DFT results

r2SCAN+rVV10 run on KWSbO6 [Ima2, #46] finished: ΔHf = -2.10 eV per atom
DFT-r2SCAN run on Sr14Sn3As12 [R3, #146] finished: ΔHf = -1.23 eV per atom
DFT-r2SCAN run on AgIn [Pnma, #62] finished: ΔHf = -0.03 eV per atom
optB86b-vdW run on Ba2PtAl [R3m] finished: ΔHf = -0.61 eV per atom
DFT-HSE06 run on MgSc2Te4 [C2/m, #12] finished: ΔHf = -1.31 eV per atom
DFT-r2SCAN run on NaPt3B [P6/mmm, #191] finished: ΔHf = -0.51 eV per atom
r2SCAN+rVV10 run on ordered KBr0.5Cl0.5 [R-3m, #166] finished: ΔHf = -2.13 eV per atom
r2SCAN+rVV10 run on α-magnesium silver antimonide finished: ΔHf = -0.25 eV per atom
DFT-r2SCAN run on LuAg2Cd [Fm-3m, #225] finished: ΔHf = -0.25 eV per atom
DFT-r2SCAN run on lead orthostannate [Pbam, #55] finished: ΔHf = -1.53 eV per atom
DFT-r2SCAN run on InGe63 [P-43m, #215], non-spin-polarized finished: ΔHf = 0.01 eV per atom
r2SCAN+rVV10 run on yttrium titanium oxysulfide [I4/mmm, #139] finished: ΔHf = -3.25 eV per atom